Computed values

compound	space group	case	functional	remark	result	experimental value
stannite Cu₂HgGeS₄(1 0 0) surface	-	thickness t = 5.5 Å	hybrid DFT (HSE06)	-	computed band gap 1.72 eV	bulk Cu2HgGeS4 (high-temperature orthorhombic, Pmn21): band gap 1.6 eV
OsTe2	-	(010) film, about 13 Å thick, with Se for the outermost Te	DFT (r2SCAN)	-	ionization energy 5.08 eV	-
CaPtZnAl2	I4mm	(100) surface, 6.2 Å film	DFT-PBEsol	-	density of states within about 0.2 eV of the Fermi level 0.531 states/eV per atom	-
β-FeB₄O₇	-	aluminum replacing iron, 1 out of 4	DFT (r2SCAN)	-	lattice constant a 10.85 Å; lattice constant b 6.455 Å; lattice constant c 5.179 Å; mean distance from the doped site to its 5 nearest neighbours 1.939 Å; change in volume per atom -1.483 %	-
TiMo₃Te₈	Cm	neutral tellurium vacancy (site 2 of 4), 24-atom supercell, referenced to the pure elements	MACE-MPA-0 (machine-learned potential)	doubtful: it includes the strain energy of another functional's geometry	formation energy 2.37 eV	-
Hf₅TaC₆(0 1 0) surface	C2/m	thickness t = 4.9 Å	DFT-PBEsol	-	computed band gap 0.00 eV	-
CsReF₆(112̄0) surface	R3̄	thickness t = 4.0 Å	HISS	-	net magnetic moment 0.25 μB/atom	-
BeCdSe₂(0 1 0) surface	Pna2₁	thickness t = 11.9 Å	hybrid DFT (HSE06)	-	computed band gap 3.16 eV	-
W2S5O	I4/mmm	-	DFT-PBEsol	doubtful: the cell and its end members may not have kept one structure	energy of mixing from WO3 and WS3 in the Pm-3m structure 42.22 meV/atom	-
UPS	P4/nmm	(100) surface, 3.7 Å film	LDA+SOC	doubtful: it includes the strain energy of another functional's geometry	surface energy 1.39 J/m2	-
orthorhombic SrSnO3	Pnma	-	r2SCAN+D3(BJ)	doubtful: it includes the strain energy of another functional's geometry	formation energy -2.55 eV/atom	-
CdZn₃STe₃	Pm	-	hybrid DFT (HSE06)	-	computed widest gap near the Fermi level 1.787 eV; computed gap between filled and empty levels 1.787 eV	-
TiMoC	R3m	(11-20) surface, 7.5 Å film	DFT (r2SCAN)	-	surface energy 3.17 J/m2	-
CsCl-type ScAl	-	-	DFT-PBEsol	-	Poisson's ratio (Hill average) 0.266	-
Hf₃Zr₃CN₅	Pmm2	neutral nitrogen vacancy (site 4 of 5), 24-atom supercell, referenced to the pure elements	DFT-PBEsol	-	formation energy 3.51 eV	-
V₂Te₃	R3̄c	neutral native vanadium interstitial, cell size N_atoms = 30	DFT (r2SCAN)	-	largest shift of a host atom 0.086 Å	-
In₂Ga₂P₃As(0 1 0) surface	Cm	thickness t = 6.0 Å	HISS	-	electron affinity 4.17 eV	-
La₂Ni₃AlGe₄	C222	indium replacing germanium (site 1 of 3), 1 out of 12	v2-sregTM	-	density of states within about 0.4 eV of the Fermi level 0.436 states/eV per atom	-
LaIrGe(0 0 1) surface	P2₁3	thickness t = 6.5 Å	DFT-PBEsol	-	work function 3.56 eV	-
InAl2NP2	Imm2	(100) surface, 5.6 Å film	SG4	-	ionization energy 5.31 eV	-
Mg₃CdZn₂Te₆	P1	antimony replacing tellurium (site 5 of 6), 1 out of 24	hybrid DFT (HSE06)	-	substitution energy 2.30 eV	-
AgZn₂Ga(1 1 0) surface	P4/mmm	thickness t = 9.6 Å	r2SCAN+D4+SOC	-	surface energy 0.62 J/m2	-
Pt₄Au	-	(101)-cut slab, ~10 Å thick ({531} of the parent cubic lattice), outermost Pt replaced by Ni	DFT (r2SCAN)	-	net magnetic moment 0.31 μB/atom	-
Ga₂AlP₃	Pm	neutral gallium vacancy (site 4 of 4), 24-atom supercell, referenced to the pure elements	hybrid DFT (HSE06)	doubtful: it includes the strain energy of another functional's geometry	formation energy 5.17 eV	-